freestanding corundum-type Ga2O3 (α phase, R-3c) nanosheet with (11-20) faces and a thickness of 4 cation layers, indexed with a = 5.0 Å, b = 5.0 Å, c = 13.4 Å, no adsorbates
functional: r2SCAN+rVV10
remark: the same calculation in HSE06 missed its lab check; the k-mesh can miss a band edge
IE from the bulk valence band edge (two-face mean): 8.35 eV

unsupported (101) thin film of I41/amd anatase TiO2 with a thickness of 6 metal-atom layers, 2×1 cell, bare, 2 Dy on Ti sites and 1 O vacancy per 39 Å² cell, dopants in the outermost cation layer
functional: r2SCAN+rVV10
remark: not checked against measurements; the k-mesh can miss a band edge; 4f levels left out
ionisation energy at the face closer to the dopants: 6.46 eV
ionization potential on the side away from the dopants: 7.69 eV
electron affinity χ on the dopant side: 3.82 eV
far-side electron affinity: 5.05 eV
calculated E_g (counting any surface states): 2.6 eV

a free-standing (111) film of 6 cation layers cut from cubic (fluorite, Fm-3m) CeO2, 1×2 cell, bare, doped with 2 La for Ce and 1 O vacancy per 102 Å² cell, dopants in the second cation layer
functional: one-shot HSE06 on r2SCAN+rVV10 orbitals and geometries
remark: not checked against measurements; the k-mesh can miss a band edge
ionisation energy at the face closer to the dopants: 6.75 eV
ionization potential on the side away from the dopants: 7.18 eV

a free-standing (101) film of 8 cation layers cut from polar orthorhombic (Pca21) ZrO2, polar axis c, with 3 × (O replaced by NH) on each face per 37 Å² cell
functional: HSE06 on r2SCAN+rVV10 geometries
remark: this method missed its lab check; it may have no barrier to the lower form; sensitive to the arrangement of H; only metastable; the k-mesh can miss a band edge
ionization energy from the bulk VBM at the positive polar surface: 5.71 eV
IP (bulk VBM, P⁻ surface): 7.39 eV

Pca2_1 HfO2 (111) slab in vacuum (10 cation layers), P_s along c, 1 × (F⁻ adsorbed on the + face, F replacing O on the − face) per cell of area 45 Å²
functional: one-shot HSE06 on r2SCAN+rVV10 orbitals and geometries
remark: not checked against measurements; the k-mesh can miss a band edge
ionization potential of the positively poled surface: 8.37 eV
ionisation energy I of the surface with negative bound charge: 7.39 eV
electron affinity of the positive polar surface: 2.77 eV
E_ea (negatively polarised face): 1.79 eV
calculated E_g (counting any surface states): 5.6 eV

Pca2_1 Hf0.5Zr0.5O2 (001) slab in vacuum (6 cation layers), P ∥ c, Hf/Zr layer-ordered, 1×2 supercell, passivated by 2 OH⁻ on the +P face and 2 H⁺ on the −P face, 2 Nd_Hf + 1 V_O per 53 Å², dopants in the central layers
functional: one-shot HSE06 on r2SCAN+rVV10 orbitals and geometries
remark: not checked against measurements; the doped film is only metastable; sensitive to the arrangement of H; the k-mesh can miss a band edge; 4f levels left out
ionization potential of the positively poled surface: 7.55 eV
ionisation energy I of the surface with negative bound charge: 7.75 eV
electron affinity of the positive polar surface: 2.21 eV
E_ea (negatively polarised face): 2.42 eV
calculated E_g (counting any surface states): 5.3 eV

unsupported 5-cation-layer Hf0.5Zr0.5O2 (111) slab cleaved from the centrosymmetric orthorhombic Pbcn phase, Miller indices referred to a 4.9 × 5.7 × 5.2 Å cell, alternating Hf and Zr planes, 1 HF adsorbed per 48 Å² cell on each surface
functional: r2SCAN+rVV10
remark: the same calculation in HSE06 missed its lab check; it may have no barrier to the lower form; sensitive to the arrangement of H; only metastable; the k-mesh can miss a band edge
depth of the bulk valence band maximum below the higher of the two surface vacuum levels: 8.05 eV
depth of the bulk valence band maximum below the lower of the two surface vacuum levels: 7.95 eV

unsupported (101) thin film of I41/amd anatase TiO2 with a thickness of 6 metal-atom layers, 2×1 cell, bare, 1 Ca on Ti sites and 1 O vacancy per 39 Å² cell, dopants in the outermost cation layer
functional: r2SCAN+rVV10
remark: not checked against measurements; the k-mesh can miss a band edge
ionisation energy at the face closer to the dopants: 6.14 eV
ionization potential on the side away from the dopants: 7.64 eV
electron affinity χ on the dopant side: 3.55 eV
far-side electron affinity: 5.05 eV
calculated E_g (counting any surface states): 2.6 eV

free-standing SnO2(110) thin film (rutile, P42/mnm, 6 cation layers), dopants in the second cation layer: 2 Ga for Sn and 1 O vacancy in a bare 2×1 cell of 43 Å²
functional: one-shot HSE06 on r2SCAN+rVV10 orbitals and geometries
remark: not checked against measurements; the k-mesh can miss a band edge
ionisation energy at the face closer to the dopants: 8.64 eV
ionization potential on the side away from the dopants: 8.64 eV
electron affinity χ on the dopant side: 6.30 eV
far-side electron affinity: 6.30 eV
calculated E_g (counting any surface states): 2.3 eV

Pca2_1 Hf0.5Zr0.5O2 (001) slab in vacuum (6 cation layers), polar along c, Hf and Zr alternating plane by plane, 1×2 supercell, 2 OH⁻ added to the positive end and 2 H⁺ added to the negative end of the polarization, 2 Ga replacing Hf and 1 missing O per 53 Å² cell, dopants placed in the outermost cation layer at the positive end
functional: r2SCAN+rVV10
remark: not checked against measurements; sensitive to the arrangement of H; the k-mesh can miss a band edge
ionization potential of the positively poled surface: 6.71 eV
ionisation energy I of the surface with negative bound charge: 5.65 eV
electron affinity of the positive polar surface: 2.75 eV
E_ea (negatively polarised face): 1.69 eV
calculated E_g (counting any surface states): 4.0 eV

free-standing (101) slab of tetragonal (P42/nmc) ZrO2 with 6 cation layers, indexed on a 3.6 × 3.6 × 5.2 Å cell, with 2 H2O taken up on each face, doped with 2 Gd for Zr and 1 O vacancy per 45 Å² cell, dopants in the second cation layer
functional: one-shot HSE06 on r2SCAN+rVV10 orbitals and geometries
remark: not checked against measurements; includes a lasting rearrangement of the host; sensitive to the arrangement of H; the k-mesh can miss a band edge; 4f levels left out
ionisation energy at the face closer to the dopants: 6.94 eV
ionization potential on the side away from the dopants: 7.69 eV
electron affinity χ on the dopant side: 1.44 eV
far-side electron affinity: 2.20 eV
calculated E_g (counting any surface states): 5.5 eV

freestanding (111)-oriented monoclinic Hf0.5Zr0.5O2 (P21/c) thin film with a thickness of 6 cation layers, Hf and Zr in alternate planes, bare, doped with 1 Ti for Hf per 49 Å² cell, dopants in the middle layers
functional: one-shot HSE06 on r2SCAN+rVV10 orbitals and geometries
remark: not checked against measurements; the k-mesh can miss a band edge
depth of the valence band maximum below the higher of the two surface vacuum levels: 7.93 eV
ionization energy of the surface with the lower vacuum level: 7.70 eV
electron affinity (E_vac − E_C), higher-E_vac face: 3.00 eV
electron affinity of the surface with the lower vacuum level: 2.78 eV
calculated E_g (counting any surface states): 4.9 eV

vacuum-separated ZrO2 (001) slab containing 6 cation planes and constructed from the antipolar orthorhombic structure (space group Pbca), Miller indices referred to the 10.1 × 5.3 × 5.1 Å cell, unpassivated, 1 Ti_Zr per 53 Å² surface cell, dopants in the outermost cation layer
functional: one-shot HSE06 on r2SCAN+rVV10 orbitals and geometries
remark: not checked against measurements; the k-mesh can miss a band edge
ionisation energy at the face closer to the dopants: 7.91 eV
ionization potential on the side away from the dopants: 7.71 eV
electron affinity χ on the dopant side: 2.87 eV
far-side electron affinity: 2.67 eV
calculated E_g (counting any surface states): 5.0 eV

unsupported w-GaN(10-10) film (P6_3mc, 6 cation layers), 2×1 cell, bare, 1 Sc_Ga per 33 Å² cell, dopants in the middle layers
functional: r2SCAN+rVV10
remark: not checked against measurements; the k-mesh can miss a band edge
depth of the valence band maximum below the higher of the two surface vacuum levels: 5.95 eV
ionization energy of the surface with the lower vacuum level: 5.87 eV
electron affinity (E_vac − E_C), higher-E_vac face: 3.93 eV
electron affinity of the surface with the lower vacuum level: 3.85 eV
calculated E_g (counting any surface states): 2.0 eV

unsupported w-GaN(0001) film (P6_3mc, 7 cation layers), 2×2 cell, 3 OH⁻ on the positive face and 3 H⁺ on the negative face, 1 Y substituting Ga per 35 Å² cell, dopants in the middle layers
functional: one-shot HSE06 on r2SCAN+rVV10 orbitals and geometries
remark: not checked against measurements; sensitive to the arrangement of H; the k-mesh can miss a band edge
ionization potential of the positively poled surface: 5.72 eV
ionisation energy I of the surface with negative bound charge: 4.87 eV
electron affinity of the positive polar surface: 2.64 eV
E_ea (negatively polarised face): 1.79 eV
calculated E_g (counting any surface states): 3.1 eV